Calculated properties

compound & symmetry & case & theory & mean Al–neighbor distance (2 nearest neighbors) [Å] \\
\hline
orthorhombic Al2 As1 Ga2 N2 P1 & Amm2, orthorhombic & 1:1 superlattice & r²SCAN & 1.966 \\